Simulation summary

At the transition-state theory on optB88-vdW//r2SCAN+rVV10 (no better than guessing on published processes) level, the initial uptake of HfCl4 after the inhibitor C6H6 (100 Pa; a full layer wherever it stays) on bare Ru(0001) versus amorphous HfO2 with 6.7 OH per nm² (precursor at 10 Pa) (remark: r2SCAN+rVV10 missed its lab check on sticking probabilities; first steps on ideal surfaces, not a film's selectivity; one patch of a glass that a learned potential made; the limits are for a further step that takes 1 s or no time; this approach missed its lab check on selectivity; uptake on HfO2 may be too high; uptake on Ru(0001) is rough) shows a lower bound on the base-10 logarithm of the uptake rate on Ru(0001) relative to HfO2 at 150 °C of -18.7 and an upper limit of the log10 uptake-rate ratio Ru(0001)/HfO2 at 150 °C of -10.9. At the DFT-HSE06 level, a regular O atom near the interface of amorphous Al2O3 on ZnO(11-20) (0.5 Å into the amorphous Al2O3 from interface 1, total charge +1, reaction: O-H → H on another O, sought towards the channel's middle) (remark: one path at one site in one model; not checked against measurements) shows an energy barrier from the initial state to the transition state of 0.42 eV, an activation energy for the reverse reaction, Ea,r of 0.09 eV and an energy change of the reaction (products minus reactants) of 0.33 eV. At the PBEsol (partly with r2SCAN force constants) + T-matrix and Boltzmann transport level, a vacant Si lattice site in beta-silicon carbide (charge +2, no free-carrier scattering) (remark: the same calculation in r2SCAN missed its lab check on dopants that give free carriers; the defect's scattering is probably a little low; may not be converged in the phonon mesh; the change in the bonds probably reaches beyond the atoms calculated; rough, as its electronic state depends on the k-points; a lower structure may have been missed; this charge state may not be the stable one; sensitive to a small gap between the defect's levels) shows a concentration of defects at which the phonon thermal conductivity at 300 K falls by 10% of 2.9e+18 per cm³ and a concentration of defects at which the phonon thermal conductivity at 300 K falls by 50% of 4e+19 per cm³. At the LC-ωPBE-D3(BJ)/SMD//B3LYP-D4 with no outer waters level, the reaction of [CrF2(H2O)4]⁺ with F⁻ in water to give dissolved [CrF3(H2O)3] and H2O (remark: the same calculation in ωB97M-V/SMD missed its lab check; the method's mean absolute error on like measurements is 8.8 log units; a structure keeps a stray imaginary mode) shows a log10 of the complex formation constant at 25 °C of 16.4. According to harmonic transition-state theory on rev-vdW-DF2, the reaction H2O* → OH* + H* on Si-terminated tetragonal MoSi2(112) precovered with 14.5 O per nm² (1.24 nm² cell) (remark: this method missed its lab check on clean surfaces' barriers; the surface itself rearranges; the layer rearranges into a lower form than its reference; the layer has a lower arrangement that the search missed; the barrier may be too high, as the path starts above the reactants' lowest state; the layer rearranges into a higher form than its reference, and a lower one may exist; may include a further rebuilding of the surface) has a log10(k_rev/s⁻¹) at 300 °C, per site at unit coverages of -3.1. At the r2SCAN with semicore states level, an O atom (bonded to 2 In and 1 Ga at 1.81 to 2.18 Å) in amorphous InGaZnO4 of low density (5.53 g/cm³) (defect-free, quenched sample 8) (remark: such values missed their lab check; a learned potential made the glass; the sign means little, as η is near 1) shows a C_Q (e²qQ/h) of ¹⁷O of 5.07 MHz. At the rev-vdW-DF2//PBE0-D3(BJ) level, the gas-phase reaction cod → cyclo[CCCH2CH2CHCHCH2CH2] + H2 (cod: 1,5-cyclooctadiene) (remark: not checked against measurements) shows an enthalpy of reaction at 298 K of 188.2 kJ mol⁻¹. According to RPBE//rev-vdW-DF2, the reaction Rh(C2H4)2(acac)(g) + 3/2 N2H4(g) → Rh(s) + 2 C2H4(g) + 3 HCN(g) + 2 CO(g) + 5 H2(g) (acac: acetylacetonate) (remark: this method missed its lab check, putting depositions too far uphill) has a ZPE-uncorrected reaction energy (electronic energies only) of 5.60 eV, a Gibbs reaction energy at 200 °C, all gases at 1 bar each of -2.41 eV, a Gibbs reaction energy at 300 °C, all gases at 1 bar each of -3.76 eV and a Gibbs reaction energy at 400 °C, all gases at 1 bar each of -5.12 eV. According to optB88-vdW//rev-vdW-DF2, MoOI2(ads) → MoI2(ads) + O(ads) on the Mo(321) surface (remark: this method puts whole depositions too far uphill; a bond is so stretched that an adsorbate may be little more than its pieces) has a reaction energy at infinite separation of the adsorbed species of -0.29 eV. At the optB88-vdW//rev-vdW-DF2 level, F atom transfer from adsorbed AlFI to the Al-terminated Al3Ta(110) surface, leaving AlI* (remark: the same calculation in rev-vdW-DF2 missed its lab check) shows an activation energy from the adsorbed reactant of 0.67 eV. At the r2SCAN with half a core hole level, an O atom (neighbours In at 2.11 Å (which has 5 O), In at 2.12 Å (6 O), In at 2.21 Å (6 O), In at 2.45 Å (6 O)) in amorphous oxide of In and Ga in the atomic ratio 3:1 (defect-free, quenched sample 2, 1 eV broadening, energy scale calibrated to ZnO's measured peak) (remark: not checked against measurements; a learned potential made the glass) shows an O K-edge absorption cross section at the 1st of 3 peaks of 1.42 Mb, an O K-edge absorption cross section at the 2nd of 3 peaks of 1.13 Mb and a photoabsorption cross-section σ at the 3rd of 3 O K-edge peaks of 0.95 Mb. At the binary-encounter-Bethe (BEB) theory on Hartree-Fock orbitals with an ωB97M-V threshold level, gaseous GeH2F2 (name: difluorogermane) (remark: not checked against measurements) shows a peak position of the electron-impact ionization cross section of 98 eV.